First-principles data

## Ba<sub>2</sub>La<sub>2</sub>O<sub>5</sub> (No. 12)
PBEsol results
mean distance between the lanthanum site and the 6 closest atoms: 2.433 Å

## lanthanum tungsten nitride (No. 11)
PBEsol results
mean distance between the lanthanum site and the 6 closest atoms: 2.502 Å

## LaMg<sub>2</sub>Zn<sub>2</sub> (No. 12)
PBEsol results
mean distance between the lanthanum site and the 6 closest atoms: 3.218 Å

## BiLaO<sub>4</sub> (No. 15)
HSE06 results
mean distance between the lanthanum site and the 6 closest atoms: 2.464 Å